DFT results

According to AM05, Co-site Rh (RhCo) in HfCo<sub>4</sub>Ag (space group F-43m) (substitution level 1/16) (remark: doubtful) has a total magnetization of the cell of 18.5 Bohr magnetons.
At the r2SCAN+rVV10 level, Zr-site vanadium in cubic MgZrF<sub>6</sub> (substitution level 1/4) shows a total magnetization of the cell of 1 Bohr magnetons and a largest local magnetic moment (spin contribution) of 0.885 Bohr magnetons.
At the PBEsol level, neutral antisite Zn on the Te sublattice (ZnTe) in ordered ZnSe<sub>0.75</sub>Te<sub>0.25</sub> (space group I-42m) (32-site supercell) (remark: doubtful: the moment doesn't fit the electron count, so bands are partly filled on this k-mesh) shows a total magnetization of the cell of 0.815 Bohr magnetons and a largest local magnetic moment (spin contribution) of 0.100 Bohr magnetons.
According to N12, Si substituting for As in Li4BaAs2 (space group R-3m) (1 in 14) (remark: doubtful) has a total magnetization of the cell of 0.383 Bohr magnetons and a largest local magnetic moment (spin contribution) of 0.040 Bohr magnetons.
According to PBEsol, neutral antisite Mn on the Li sublattice (MnLi) (site 2 of 2) in Li<sub>2</sub>AgMnCl<sub>6</sub> (space group P1) (30-site supercell) has a total magnetization of the cell of 18 Bohr magnetons and a largest local magnetic moment (spin contribution) of 4.370 Bohr magnetons.
At the r2SCAN+D3(BJ) level, a neutral Ga-site vacancy (VGa) (site 4 of 7) in ordered Ga<sub>0.875</sub>Al<sub>0.125</sub>Te<sub>0.125</sub>Se<sub>0.875</sub> (space group P3m1) (48-site supercell) (remark: doubtful) shows a total magnetization of the cell of 0.306 Bohr magnetons and a largest local magnetic moment (spin contribution) of 0.020 Bohr magnetons.
According to PBEsol, a neutral In-site vacancy (VIn) (site 6 of 6) in In<sub>6</sub>N<sub>5</sub>As (space group P3m1) (36-site supercell) (remark: doubtful: the moment doesn't fit the electron count, so bands are partly filled on this k-mesh) has a total magnetization of the cell of 1.376 Bohr magnetons and a largest local magnetic moment (spin contribution) of 0.322 Bohr magnetons.
According to PBEsol, Cd-site Tl (TlCd) in α-UCdO<sub>4</sub> (substitution level 1/4) (remark: doubtful: the moment doesn't fit the electron count, so bands are partly filled on this k-mesh) has a total magnetization of the cell of 0.834 Bohr magnetons and a largest local magnetic moment (spin contribution) of 0.159 Bohr magnetons.
According to optB88-vdW, Ge-site Ga (GaGe) in NaGeSbO<sub>5</sub> (space group C2/c) (substitution level 1/6) has a total magnetization of the cell of 0.997 Bohr magnetons and a largest local magnetic moment (spin contribution) of 0.207 Bohr magnetons.
At the PBEsol level, I-site Se (SeI) (site 1 of 2) in CuFeBr<sub>2</sub>I<sub>2</sub> (space group P1) (substitution level 1/8) shows a total magnetization of the cell of 1 Bohr magnetons and a largest local magnetic moment (spin contribution) of 3.466 Bohr magnetons.
At the WC level, Ba-site Lu (LuBa) in cubic BaF<sub>2</sub> (substitution level 1/8) (remark: doubtful) shows a total magnetization of the cell of 0.111 Bohr magnetons and a largest local magnetic moment (spin contribution) of 0.009 Bohr magnetons.
According to AM05, Ti-site As (AsTi) in tausonite (SrTiO<sub>3</sub>) (substitution level 1/8) (remark: doubtful) has a total magnetization of the cell of 0.231 Bohr magnetons and a largest local magnetic moment (spin contribution) of 0.048 Bohr magnetons.
According to LDA, a neutral Cd vacancy (site 3 of 8) in Cd8S4SeTe3 (space group P1) (32-atom cell) (remark: doubtful) has a total magnetization of the cell of 0.005 Bohr magnetons.
According to r2SCAN+rVV10, a neutral interstitial O atom (O<sub>i</sub>) in Ca<sub>2</sub>MnSnSe<sub>4</sub> (space group P2/m) (32-site supercell) has a total magnetization of the cell of 20 Bohr magnetons and a largest local magnetic moment (spin contribution) of 4.576 Bohr magnetons.
According to LDA, W-site Pd (PdW) in WO<sub>3</sub> (space group P-42<sub>1</sub>m) (substitution level 1/8) (remark: doubtful: the moment doesn't fit the electron count, so bands are partly filled on this k-mesh) has a total magnetization of the cell of 1.777 Bohr magnetons and a largest local magnetic moment (spin contribution) of 0.790 Bohr magnetons.
According to r2SCAN, Nb-site Hf (HfNb) in cation-ordered rock-salt Li<sub>3</sub>NbO<sub>4</sub> (substitution level 1/4) has a total magnetization of the cell of 1 Bohr magnetons and a largest local magnetic moment (spin contribution) of 0.184 Bohr magnetons.